DFT results

We ran HSE06 ΔSCF on r2SCAN+rVV10 geometries on an N atom (bonded to H and 2 Si, and to La of the surface) of intact adsorbed SiMe3(NHSiMe3) on bare hexagonal La2O3(0001) surface (θ = 0.83 nm⁻²) (remark: not checked against measurements; a little less sure, as it converged slowly) and found that its core-level N 1s binding-energy shift (relative to N bonded to H and 2 Si in gaseous SiMe3(NHSiMe3)) is -0.35 eV.